{"formula": "tantalum trialuminide", "sg": "Pmmn, No. 59", "xc": "DFT-r2SCAN", "interband ε2 (0.5 eV)": 20, "interband ε2 (0.75 eV)": 21, "interband ε2 (1 eV)": 22, "interband ε2 (1.25 eV)": 23, "interband ε2 (1.5 eV)": 24, "interband ε2 (2 eV)": 27}